Calculated properties

When ordered Sn₀.₅Si₀.₅O₂ in Cmmm (-0.75% biaxial strain parallel to (010)) is calculated with GW (G0W0@LDA), the computed direct band gap is 4.516 eV.
When ordered Hf₀.₂₅Ti₀.₇₅O₂ in Cm is calculated with PBE+U, the computed direct band gap is 3.044 eV.